compound & case & method & remark & one-third of the trace of the ¹⁷O hyperfine tensor [MHz] & smallest-magnitude principal value of the ¹⁷O hyperfine tensor [MHz] & intermediate-magnitude ¹⁷O A-tensor principal component [MHz] & principal value of A(¹⁷O) with the largest magnitude [MHz] \\
\hline
low-density amorphous InGaZnO$_{4}$ (5.53 g/cm³) & O atom (neighbours Zn at 2.05 Å (which has 4 O), In at 2.06 Å (5 O), In at 2.10 Å (4 O), Zn at 2.16 Å (5 O); 3.43 Å from the defect) at an O vacancy holding one H (charge 0; as H on metal; the missing O was bonded to 2 In and 1 Ga; nearest metals In at 1.9 Å, Ga at 2.0 Å, In at 2.2 Å, Zn at 3.9 Å and Zn at 3.9 Å) & HSE06 on r²SCAN geometries & not checked against measurements; a learned potential made the glass; this form is never the stable one in HSE06 & -43.9 & -33.4 & -33.6 & -64.8 \\